Calculated properties

- tin zinc oxide (Sn₃ZnO₄) (space group R3m), at 0.5 GPa: DFT (LDA) direction-averaged hole mass m_h (harmonic mean) 1.224 m_0